Within r²SCAN, Se impurity on a mixed (Ge,Si) site at the interface between PtSi(110) and Si0.5Ge0.5(111) (0.63×10¹⁴ per cm²) (remark: the reference site may not be converged; an idealized interface; this method failed its lab check) is found to have an energy to transfer the dopant from the Si0.5Ge0.5 interior to the interface of -1.65 eV and an energy to transfer the dopant from the PtSi interior to the interface of -2.48 eV.
Within r²SCAN, H as an interstitial at the interface of NiSi2(110) on Si(110) (1.59×10¹⁴ per cm²) (remark: another sort of site lies lower; an idealized interface; this method failed its lab check) is found to have an interfacial segregation energy (Si bulk reference) of -1.14 eV, an energy to transfer the dopant from the NiSi2 interior to the interface of -1.30 eV, a partitioning energy (bulk NiSi2 minus bulk Si) of 0.16 eV and a Δφ_Bn, doped minus clean interface of -0.04 eV.
Within r²SCAN, H interstitial at the TiN(001)/Si(001) interface (1.35×10¹⁴ per cm²) (remark: the contact is strongly strained; an idealized interface; this method failed its lab check) is found to have an interfacial segregation energy (Si bulk reference) of -1.87 eV, an energy to transfer the dopant from the TiN interior to the interface of -2.47 eV and a partitioning energy (bulk TiN minus bulk Si) of 0.60 eV.
Within HSE, Ga in place of Si at the interface of Er3Si5(11-21) on Si(001) (1.69×10¹⁴ per cm²) (remark: an idealized interface; the same calculation in r2SCAN failed its lab check) is found to have an interfacial segregation energy (Si bulk reference) of -1.36 eV, an energy to transfer the dopant from the Er3Si5 interior to the interface of -0.18 eV and a partitioning energy (bulk Er3Si5 minus bulk Si) of -1.18 eV.
Na as an interstitial at the interface of GaAs on Ge(110) (1.46×10¹⁴ per cm²) was studied in HSE, where its interfacial segregation energy (Ge bulk reference) equals -0.12 eV, its energy to transfer the dopant from the GaAs interior to the interface equals -0.15 eV and its partitioning energy (bulk GaAs minus bulk Ge) equals 0.03 eV.
C54-TiSi2(111)//Si(001) interface, Ge on Si site (1.12×10¹⁴ per cm²) was studied in HSE (remark: an idealized interface; the same calculation in r2SCAN failed its lab check), where its interfacial segregation energy (Si bulk reference) equals -0.03 eV, its segregation energy from bulk C54-TiSi2 equals -0.31 eV, its partition energy E_part, TiSi2 (C54) vs. silicon, positive if the dopant prefers Si equals 0.28 eV and its Δφ_Bn, doped minus clean interface equals -0.01 eV.
Within HSE, Ge_Si at the Mo(110)/4H-SiC(0001) interface (1.22×10¹⁴ per cm²) (remark: an idealized interface; the same calculation in r2SCAN failed its lab check on Si and Ge) is found to have a dopant segregation energy, 4H-SiC bulk to interface of -0.37 eV and a Δφ_Bn, doped minus clean interface of 0.05 eV.
Within r²SCAN, P in place of Ge or Si at the interface of Ge on Si(001) (1.69×10¹⁴ per cm²) is found to have an interfacial segregation energy (Si bulk reference) of 0.04 eV, an interfacial segregation energy (Ge bulk reference) of -0.31 eV and an impurity energy in bulk germanium relative to bulk silicon of 0.35 eV.
Within r²SCAN, P substituting for Si at the interface between Ti3SiC2(0001) and 4H-SiC(0001) (3.05×10¹⁴ per cm²) (remark: the reference site may not be converged; an idealized interface; this method failed its lab check on Si and Ge) is found to have a dopant segregation energy, 4H-SiC bulk to interface of -1.53 eV, an energy to transfer the dopant from the Ti3SiC2 interior to the interface of 1.23 eV and an impurity energy difference between bulk Ti3SiC2 and bulk 4H-SiC, E(Ti3SiC2) − E(4H-SiC) of -2.76 eV.
Te in place of N at the interface of Pd(001) on GaN(0001) (1.42×10¹⁴ per cm²) was studied in r²SCAN (remark: the reference site may not be converged; an idealized interface; this method failed its lab check on Si and Ge), where its energy to transfer the dopant from the GaN interior to the interface equals -3.40 eV.
Within r²SCAN, Y_Ti at the C49-TiSi2(010)/Si(001) interface (0.84×10¹⁴ per cm²) (remark: the contact is strongly strained; an idealized interface; this method failed its lab check) is found to have an impurity segregation energy at the interface with respect to the C49-TiSi2 bulk of -1.79 eV.
Within r²SCAN, Li_i at the Si0.75Ge0.25/Si(110) heterointerface (0.6×10¹⁴ per cm²) (remark: the alloy is an ordered stand-in) is found to have an interfacial segregation energy (Si bulk reference) of -0.08 eV and an energy to transfer the dopant from the Si0.75Ge0.25 interior to the interface of 0.02 eV.
Y in place of Co at the interface of CoSi2(001) on Si(001), sevenfold (1.69×10¹⁴ per cm²) was studied in r²SCAN (remark: another sort of site lies lower; the contact is strongly strained; a lone dopant may differ; an idealized interface; this method failed its lab check), where its energy to transfer the dopant from the CoSi2 interior to the interface equals -4.44 eV.
Within HSE, GeO2 on Ge(001) with Si incorporated on Ge sites at the interface (1.55×10¹⁴ per cm²) (remark: an idealized interface; this method failed its lab check) is found to have an interfacial segregation energy (Ge bulk reference) of -3.79 eV and a dopant-induced potential step at the GeO2/Ge interface (positive when GeO2 bands rise relative to Ge) of -0.02 eV.
Within r²SCAN, carbon substituted for arsenic at the interface of Al0.25Ga0.75As grown on GaAs(001) (1.56×10¹⁴ per cm²) is found to have an energy to transfer the dopant from the GaAs interior to the interface of -0.12 eV, an energy to transfer the dopant from the Al0.25Ga0.75As interior to the interface of -0.04 eV and a partition energy E_part (in Al0.25Ga0.75As − in GaAs) of -0.08 eV.
Sb in place of As at the interface of Al0.5Ga0.5As on GaAs(001) (0.78×10¹⁴ per cm²) was studied in r²SCAN, where its energy to transfer the dopant from the GaAs interior to the interface equals 0.00 eV, its energy to transfer the dopant from the Al0.5Ga0.5As interior to the interface equals -0.15 eV and its band offset shift (Al0.5Ga0.5As − GaAs) equals 0.00 eV.